Crystal  Case  Method  Remark  Core-hole screening contribution to the Zn 2p3/2 BE shift relative to the substrate signal [eV]
hydroxylated wurtzite ZnO(0001) (5.6 bridging OH/nm²)  surface Zn atom (bonded to 4 O; 1.2 Å below the adsorbate-free surface's top heavy atom; one of 3 alike) beside the adsorbed product of the step O-H* + WF6 → O-WF5* + HF, adsorbed at a surface density of 0.92 × 10¹⁴ per cm²  r2SCAN ΔSCF on r2SCAN+rVV10 geometries  its lab check passed, but had no case like this; the slab has an unscreened polarization field; the product may have lower forms  0.28